{"formula": "cubic Ag3Al", "sg": "Pm-3m", "xc": "r2SCAN", "relative mass increase Δm/m0 for the first Al uptake step [%]": 15.4}
{"formula": "Sc5Co2In4", "sg": "Pbam", "xc": "r2SCAN", "relative mass increase Δm/m0 for the first Al uptake step [%]": 1.9}